| Crystal | Space group | System | experiment | Functional | Remark | Result |
|---|---|---|---|---|---|---|
| Ta$_{2}$WNbSe$_{8}$ | P$\bar{6}$m2 | - | - | rev-vdW-DF2 | - | average DOS within approximately ±0.4 eV of the Fermi level 0.555 states/eV per atom |
| Sc$_{2}$FeZn$_{4}$Ge$_{2}$ | I4/mmm | spins ferromagnetic | - | BLYP | - | average DOS within approximately ±0.4 eV of the Fermi level 0.456 states/eV per atom; spin polarisation near the Fermi level -25.43 %; maximum spin magnetic moment on a single atom 2.131 μ_B |
| La$_{2}$Pt$_{8}$NiPd | P$\bar{6}$m2 | - | - | PBEsol | - | average DOS within approximately ±0.4 eV of the Fermi level 0.734 states/eV per atom |
| WReS$_{2}$Te$_{2}$ | Cm | - | - | r2SCAN+D3(BJ)-ATM | - | average DOS within approximately ±0.4 eV of the Fermi level 0.183 states/eV per atom |
| RhCo$_{3}$Ni$_{2}$Ga$_{6}$ | I4/mmm | +3% biaxial strain in the (110) plane | - | optPBE-vdW | - | average DOS within approximately ±0.4 eV of the Fermi level 0.600 states/eV per atom; spin polarisation near the Fermi level -4.55 %; maximum spin magnetic moment on a single atom 0.420 μ_B |
| Cd6S2SeTe3 | C2/m | - | - | TM | - | average DOS within approximately ±0.4 eV of the Fermi level 0.245 states/eV per atom |
| NbCo$_{6}$Ti$_{5}$ | Cmmm | at 2 GPa | - | PBEsol | doubtful: the average over energy may be far from the value at the Fermi level itself, and can even change the other way | average DOS within approximately ±0.4 eV of the Fermi level 1.161 states/eV per atom |
| Co$_{6}$NiTa$_{2}$Ti$_{2}$ | P3m1 | - | - | HSE06 | - | average DOS within approximately ±0.4 eV of the Fermi level 0.524 states/eV per atom |
| HfTi3Co2Au2 | Cm | at 15 GPa | - | mBEEF | - | average DOS within approximately ±0.4 eV of the Fermi level 0.742 states/eV per atom |
| CdHgSe$_{2}$ | P4/mmm | at 0.5 GPa | - | PBEsol | - | average DOS within approximately ±0.4 eV of the Fermi level 0.392 states/eV per atom |
| Y$_{3}$Cu$_{3}$AlIn$_{2}$ | Amm2 | Amm2 order with 67% unlike pairs | - | BEEF-vdW | - | average DOS within approximately ±0.4 eV of the Fermi level 0.549 states/eV per atom |
| HfTa$_{2}$W$_{8}$ | C2/m | - | - | HSEsol | - | average DOS within approximately ±0.4 eV of the Fermi level 0.414 states/eV per atom |
| In$_{6}$N$_{2}$P$_{3}$Sb | Pm | +0.5% biaxial strain in the (010) plane | - | PBEsol | - | average DOS within approximately ±0.4 eV of the Fermi level 0.117 states/eV per atom; elastic strain energy 0.431 meV atom⁻¹; average in-plane stress (tensile positive) 0.694 GPa |
| Ni2Cu4Al9 | P-3m1 | at 20 GPa | - | PBEsol | - | average DOS within approximately ±0.4 eV of the Fermi level 0.208 states/eV per atom |
| MgCdScN | R3m | - | - | GAM | - | average DOS within approximately ±0.4 eV of the Fermi level 0.680 states/eV per atom; energy difference ΔE with respect to the P2/m ordered configuration -165.8 meV atom⁻¹ |
| Co2NiIn3 | I4/mmm | I4/mmm order with 67% unlike pairs | - | MS1 | - | average DOS within approximately ±0.4 eV of the Fermi level 0.388 states/eV per atom; spin polarisation near the Fermi level -22.36 %; maximum spin magnetic moment on a single atom 1.409 μ_B |
| nickel oxide | Fm$\bar{3}$m | spins ferromagnetic | NiO (Fm-3m): ordered moment 1.77 μB (for Ni) | PBEsol | - | average DOS within approximately ±0.4 eV of the Fermi level 0.850 states/eV per atom; spin polarisation near the Fermi level -20.45 %; maximum spin magnetic moment on a single atom 1.018 μ_B |
| Ca$_{2}$Y$_{3}$TiO$_{8}$ | Cm | on the lattice of Ca2Y3LuO8 | - | PBEsol | - | average DOS within approximately ±0.4 eV of the Fermi level 0.197 states/eV per atom |
| Nb$_{11}$W | Immm | - | - | PBEsol | - | average DOS within approximately ±0.4 eV of the Fermi level 1.301 states/eV per atom |
| LaSc$_{2}$O$_{4}$ | Cmcm | - | - | LDA (VWN) | - | average DOS within approximately ±0.4 eV of the Fermi level 0.298 states/eV per atom |
| SrCu$_{2}$O$_{3}$ | Pmmn | -3% uniaxial strain along [001] | - | HSE06 | - | average DOS within approximately ±0.4 eV of the Fermi level 0.203 states/eV per atom |
| CrWN$_{2}$ | Cm | - | - | r2SCAN | - | average DOS within approximately ±0.4 eV of the Fermi level 0.362 states/eV per atom; maximum spin magnetic moment on a single atom 2.743 μ_B |
| VMo$_{3}$S$_{7}$Se | Cm | -2% uniaxial strain along [001] | - | r2SCAN+D3(BJ) | - | average DOS within approximately ±0.4 eV of the Fermi level 0.294 states/eV per atom; elastic strain energy 4.690 meV atom⁻¹; stress along the uniaxial loading direction (positive for tension) -4.215 GPa |
| Ni7CuIn4 | P-6m2 | - | - | r2SCAN+rVV10 | - | average DOS within approximately ±0.4 eV of the Fermi level 0.666 states/eV per atom |